Simulation summary

compound; space group; case; observed; theory; calculated bandgap energy [eV]
WPd5Cu4; P4/mmm; (101) surface, 11.0 Å film; -; r2SCAN; 0.00
(1 0 0) tetragonal Au₇InGe₂ surface; I4/mmm; 4.3 Å thick; -; PBEsol; 0.00
NaSnF2Br; P21/m; (010) surface, 4.0 Å film; -; LDA; 3.94
(112̄0) rhombohedral Al₂B₂P₃Sb surface; R3m; 3.7 Å thick; -; r2SCAN; 0.89
rhombohedral HfS₂; R3̄m; freestanding sheet, 2-layer stack; bulk HfS2 (phase not stated): band gap 1.96 eV (single crystal, 298 K, indirect, E perpendicular to c, optical transmission); HSEsol; 1.89
(0 0 1) orthorhombic ZnAu₈Hf₂ surface; Immm; 6.3 Å thick; -; PBEsol; 0.00
(1 0 0) monoclinic VZr₂Hf₂N₅ surface; C2/m; 13.7 Å thick; -; PBEsol; 0.00
monoclinic Al₄In₈P₆Sb₅As; Cm; -; -; HSE06; 0.17